First-principles data

| Crystal | Space group | System | Theory | Remark | Result | experiment |
|---|---|---|---|---|---|---|
| stannic sulfide (SnS2) | R-3m, No. 166 | freestanding sheet, 3 monolayers | LDA (VWN) | - | calculated minimum direct energy gap 1.631 eV | bulk SnS2 (CdI2 type, P-3m1): smallest direct gap = 2.88 eV (single crystal, forbidden direct transitions, optical absorption) |
| hP12-tungsten diboride | P63/mmc, No. 194 | substitutional Ta impurity at the W site (Ta(W)), on 1 of 16 sublattice sites | HSE | - | density of states within about 0.4 eV of the Fermi energy 0.215 states/eV per atom | - |
| ordered Zn0.5Cd0.5SnO3 | R32, No. 155 | - | GGA-PBEsol | - | E_onset (α = 10 μm⁻¹) 2.981 eV; reflectance at 589 nm 17.14 %; index of refraction at 589 nm 2.388; imaginary part of the refractive index at 589 nm 0.223; index of refraction at 193 nm 2.285; imaginary part of the refractive index at 193 nm 0.951 | - |
| Ge2ZnO2Cl2 | P-1, No. 2 | - | r2SCAN+rVV10 | - | electron band mass 0.64 m0 | - |
| ZrSSe | Pmn21, No. 31 | freestanding sheet, 2 monolayers | r2SCAN+D3(BJ) | - | cleaving energy 0.34 J/m2 | - |
| LaScGa6 | P4/mmm, No. 123 | substitutional In impurity at the Ga site (In(Ga)) (next to 8 Ga and 4 La), on 1 of 24 sublattice sites | GGA-PBEsol | - | ΔE_sub 0.32 eV | - |
| Ba2VS4 | P21/m, No. 11 | - | HSE | - | net magnetic moment μ 0.14 μB/atom | - |
| Ti3Ta4SiC4 | P3m1 | neutral Si-on-C antisite (site 2 of 4), 48-atom cell | GGA-PBEsol | - | density of states within about 0.4 eV of the Fermi energy 0.479 states/eV per atom | - |
| MoAl5 | R-3c, No. 167 | substitutional Hg impurity at the Al site (Hg(Al)) (next to 9 Al and 3 Mo), on 1 of 40 sublattice sites | r2SCAN+SOC | doubtful: it includes the strain energy of another functional's geometry | ΔE_sub 1.17 eV | - |
| Y2Pd3PtGe4 | C222, No. 21 | substitutional Ni impurity at the Pd site (Ni(Pd)) (5-fold site), on 1 of 9 sublattice sites | r²SCAN | - | density of states within about 0.4 eV of the Fermi energy 0.466 states/eV per atom | - |
| Ba2SnBi2(1 0 0) surface | P4/mbm, No. 127 | 16.8 Å thin film | GGA-PBEsol | - | electron work function 3.08 eV | - |
| BaPdP(11-20) surface | P-6m2, No. 187 | 6.2 Å thin film | r²SCAN | - | surface energy σ 0.88 J/m2 | - |
| BaBiS2F(1 0 0) surface | P4/nmm, No. 129 | 6.3 Å thin film | DFT-LDA | - | calculated minimum direct energy gap 0.601 eV | - |
| Ti4TaRu3Al2 | P4mm, No. 99 | - | PET-MAD-S 1.6 (machine-learned potential) | doubtful: it relaxed to a cell whose proportions differ from the given one's by over 8% | bulk elastic modulus 156 GPa | - |
| Zr3SiS8 | P-3m1, No. 164 | - | HSE06+D3(BJ) | doubtful: it includes the strain energy of another functional's geometry | heat of formation -1.47 eV/atom | - |
| ordered BiSeI0.5Cl0.5 | Pmn21, No. 31 | - | r²SCAN | - | directionally averaged hole effective mass (harmonic mean) 1.719 m0 | - |